First-principles data

When trigonal ordered GaTe₀.₇₅Se₀.₂₅ (P3̄m1) (P3̄m1 ordered phase, 0% dissimilar pairs) is calculated with r2SCAN+rVV10 (remark: doubtful: it includes the strain energy of another functional's geometry), the energy per atom referenced to the P3m1 atomic arrangement is -0.075 meV atom⁻¹.

When sphalerite-type CdSe (+2% biaxial strain parallel to (001)) is calculated with bond-order (force field), the strain-induced change in total energy is 4.327 meV atom⁻¹ and the mean in-plane normal stress in the tension-positive convention is 1.240 GPa.

We ran DFT (PBE) on cubic Ba2 O6 Pb1 Sn1 (Fm3̄m) ((001) in-plane biaxial strain of +2%, no out-of-plane cell relaxation) and found that its lowest q = 0 optical phonon frequency ν_opt (minus sign if imaginary) is -139.2 cm^-1.

When cubic perovskite BaNbO₃ (Pm3̄m) is calculated with DFT (LDA), the density of states within about 0.2 eV of the Fermi energy is 0.258 states/eV per atom.

When trigonal Li1 Se1 Te1 Y1 (P3m1) is calculated with DFT (PBEsol) (remark: without LO-TO splitting), the maximum zone-center phonon frequency (no LO-TO splitting) is 335 cm^-1.

When tetragonal C4 Si3 Ti1 (P4̄m2) (-1.2% uniaxial deformation along [001]) is calculated with GFN1-xTB (tight binding), the strain-induced change in total energy is 0.908 meV atom⁻¹ and the tension-positive uniaxial stress is -2.120 GPa.

When cubic ordered Al₀.₇₅In₀.₂₅As (P4̄3m) (+1% uniaxial deformation along [110]) is calculated with DFT (r2SCAN), the strain-induced change in total energy is 0.791 meV atom⁻¹ and the tension-positive uniaxial stress is 1.048 GPa.

When monoclinic Au2 Cs1 Sc3 Te6 (C2/m) is calculated with SevenNet-0 (machine-learned potential), the mean atomic volume is 31 Å³ per atom.